## ruthenium iridium silicide RuIrSi2 in P4/mmm, (110) facet, 6.3 Å film
PET-OMAD-S (machine-learned potential) results
surface energy: 1.11 J/m²

## alpha-Bi2Se3, free-standing 2D crystal, 1 layer
LDA results
electron affinity: 5.36 eV

## (11-20) O3-NaScO2 surface in R-3m, 4.7 Å film
PET-OMat-S (machine-learned potential) results
surface energy: 1.57 J/m²

## K-Na compound KNa in Pm-3m
PW91 results
remark: doubtful: it includes the strain energy of another functional's geometry
energy of mixing from Na and K in the Im-3m structure: 16.26 meV/atom

## rutile IrO2, neutral vacancy on the Ir sublattice, 24-atom cell, O-rich
GGA-PBE results
remark: doubtful: it includes the strain energy of another functional's geometry
defect formation energy: 0.23 eV

## Ni2GeSi in P2_1/m
r²SCAN results
density of states at the Fermi level: 0.253 states/eV per atom

## W4S5Se3 in P3m1, N on the S site (site 4 of 5), 1 in 15
PBE+D3(BJ) results
lattice constant a: 3.192 Å
lattice constant c: 24.64 Å
mean distance from the doped site to its 3 nearest neighbours: 2.027 Å
change in volume per atom: -0.952 %

## (001) β-FeB surface, 4.0 Å film
GGA-PBEsol results
density of states within about 0.2 eV of the Fermi level: 0.371 states/eV per atom
spin polarisation near the Fermi level: -43.48 %
largest spin moment on one atom: 2.390 μB

## Al3Ga2AsSb4 in Cm
GGA-PBE results
remark: doubtful: it includes the strain energy of another functional's geometry
energy of formation: -0.21 eV per atom

## lanthanum nickel phosphide LaNi2P2 in I4/mmm
LDA results
density of states within about 0.2 eV of the Fermi level: 0.380 states/eV per atom

## barium copper oxide Ba2CuO3 in Immm, (001) facet, 12.9 Å film
GGA-PBE results
remark: doubtful
density of states within about 0.2 eV of the Fermi level: 0.121 states/eV per atom

## cubic antiperovskite Ca3AuN, C on the N site, 25% C
GGA-PBE results
density of states within about 0.4 eV of the Fermi level: 0.555 states/eV per atom